Simulation summary

GaN (gallium nitride), pair made of arsenic substituting for nitrogen and zinc substituting for gallium, charge 0, spin 1/2, about Cs symmetry, nucleus: Ga with 3 N at 1.92 to 1.94 Å and 1 As at 2.28 Å, 2.28 Å from the atom with the most spin, mean of 2 alike by DD-PBE0 on HSE06 geometries (remark: the isotropic part lacks core polarization) -> isotropic hf interaction constant a of ⁶⁹Ga -38.6 MHz, b(⁶⁹Ga) (axial hf term, A∥ = a + 2b) 3.95 MHz